{"formula": "Y6B", "sg": "Cmcm, No. 63", "xc": "r²SCAN", "density [g/cm³]": 4.50, "energy above competing phases [meV/atom]": 85, "cohesive energy [eV/atom]": 4.47, "states at Fermi level [per eV per atom]": 0.88}
{"formula": "Mn5Fe2S8", "sg": "Cm, No. 8", "xc": "r²SCAN, by a search for non-collinear orders", "net moment with spins free to turn [μB per formula unit]": 10.71}
{"formula": "Ni2CoMoO6", "sg": "P-1", "xc": "r²SCAN+U", "density [g/cm³]": 5.83, "energy above competing phases [meV/atom]": 45}
{"formula": "Mn3Pd4Te4", "sg": "P-43m", "xc": "r²SCAN", "magnetic moment [μB/atom]": 1.23}
{"formula": "ordered Mg0.2Zn0.8Te", "sg": "R3m, No. 160", "xc": "HSE06+D3", "theoretical band gap [eV]": 2.45}
{"formula": "Li3In3Sn5", "sg": "P-42m, No. 111", "xc": "r²SCAN+rVV10", "formation energy [eV/atom]": -0.22}
{"formula": "LuCrCoSi2", "sg": "P4/nmm, No. 129", "case": "j: 0.78, double counting: fixed, bands: pbesol, kelvin: 600", "xc": "PBEsol+DMFT at 600 K with J = 0.78 eV and a fixed double counting", "magnetic ions' share of the states at the poorer edge of the gap by DMFT, taken as 0 if there is no gap or a wide band sets it [%]": 0.00}
{"formula": "BaY2WTe6", "sg": "P21/m, No. 11", "xc": "r²SCAN+rVV10", "density [g/cm³]": 6.42, "energy above competing phases [meV/atom]": 93, "cohesive energy [eV/atom]": 4.67}
{"formula": "FeMoF6", "sg": "Imma, No. 74", "case": "(101) surface", "xc": "r²SCAN+U", "remark": "may be polar", "surface energy [J/m2]": 0.58}
{"formula": "HfTa2Co9", "sg": "P-3m1, No. 164", "xc": "r²SCAN", "shear modulus [GPa]": 69, "Young's modulus [GPa]": 189}
{"formula": "GdHfB4", "sg": "P6/mmm, No. 191", "xc": "r²SCAN", "largest atomic moment [μB]": 7.07, "magnetisation [T]": 0.00, "size of the spin polarisation at Fermi level [%]": 0.00, "lead of parallel spins over the best other order [meV per magnetic atom]": -13}
{"formula": "Co2VSi", "sg": "P63/mmc", "xc": "r²SCAN", "theoretical band gap [eV]": 0.00}